Calculated properties

BaLaH5 (space group I41md) | DFT-HSE06 | computed band gap: 2.53 eV